Computed values

1. a bilayer of GaSe-type Ga2SSe (Se-Ga-Ga-S from the bottom) on GaS with its upper layer shifted 7/12 of the cell's long diagonal from AbbA AccA stacking, sites lettered from the bottom, anions in capitals, strained to a common lattice, AbbA BaaB is at 1/3: r2SCAN+rVV10 (remark: not checked against measurements) energy difference from the AbbA BaaB stacking 10.28 meV per unit cell, interlayer distance between facing atomic planes 3.335 angstrom, potential step (top vacuum minus bottom vacuum) -212.8 mV
2. a bilayer of GaSe-type GaInS2 (S-In-Ga-S from the bottom) on GaSe with its upper layer shifted 5/12 of the cell's long diagonal from AbbA AccA stacking, sites lettered from the bottom, anions in capitals, strained to a common lattice, AbbA BaaB is at 1/3: r2SCAN+rVV10 (remark: not checked against measurements) energy difference from the AbbA BaaB stacking 8.10 meV per unit cell, interlayer distance between facing atomic planes 3.266 angstrom, potential step (top vacuum minus bottom vacuum) 330.2 mV
3. bilayer of GaSe-type Ga2SSe (S-Ga-Ga-Se from the bottom) on GaSe in AbbA AccA stacking, sites labeled bottom to top, uppercase for anions and lowercase for cations, strained to the same lattice parameter: r2SCAN+rVV10 (remark: not checked against measurements) energy difference from the AbbA BaaB stacking 67.11 meV per unit cell, interlayer distance between facing atomic planes 3.906 angstrom, potential step (top vacuum minus bottom vacuum) 236.4 mV
4. AbbA CbbC In2SeTe homobilayer of GaSe-type layers, sequence Se-In-In-Te / Te-In-In-Se from the bottom up, site order: bottom to top, uppercase = anion: DFT-LDA (remark: not checked against measurements) energy difference from the AbbA BaaB stacking 8.92 meV per unit cell, interlayer distance between facing atomic planes 3.113 angstrom, wavenumber of the rigid-layer shear mode 13.9 cm⁻¹, layer-breathing mode (LBM) frequency for rigid layers 21.2 cm⁻¹
5. bilayer of GaSe-type GaInS2 (S-Ga-In-S from the bottom) on GaSe-type GaInS2 (S-In-Ga-S from the bottom) midway between AbbA BaaB and AbbA CbbC stacking, site order: bottom to top, uppercase = anion: optB86b-vdW (remark: not checked against measurements) energy difference from the AbbA BaaB stacking 14.68 meV per unit cell, interlayer distance between facing atomic planes 3.182 angstrom